At the HSE06 (partly with r²SCAN force constants) + T-matrix and Boltzmann transport level, substitutional Ca on the C site in beta-CSi (defect charge +3, spin moment 1 μ_B, off-site Ca configuration, n_def = 1×10²⁰ cm⁻³, scattering by free carriers excluded) (remark: the same calculation in r2SCAN missed its lab check on dopants that give free carriers; leaves out scattering by the defect's spin or reorientation; from a small supercell, whose images affect the defect strongly) shows an average mass-only phonon-defect scattering rate at 2 THz of 0.069 ns⁻¹, an average mass-only phonon-defect scattering rate at 3 THz of 0.40 ns⁻¹, an average mass-only phonon-defect scattering rate at 4 THz of 1.5 ns⁻¹, an average mass-only phonon-defect scattering rate at 6 THz of 15 ns⁻¹, an average mass-only phonon-defect scattering rate at 8 THz of 65 ns⁻¹ and an average mass-only phonon-defect scattering rate at 12 THz of 28 ns⁻¹.